DFT results

Crystal  Symmetry  Functional  Lowest Γ-point phonon frequency excluding acoustic modes (imaginary reported as negative) [cm⁻¹]
Au3NbSeTe3  R3m  PET-OMAD-S (machine-learned potential)  33.13